Calculated properties

Dy2MgGe2 [P4/mbm] by DFT-r2SCAN -> shear modulus 62 GPa, Young's modulus 148 GPa
CaLuHf2N4 [R-3m] by DFT-r2SCAN -> shear modulus 158 GPa, Young's modulus 378 GPa